First-principles data

Task: estimate the r²SCAN+rVV10 result for trirutile-type magnesium bismuthate.
Answer: bulk modulus 147 GPa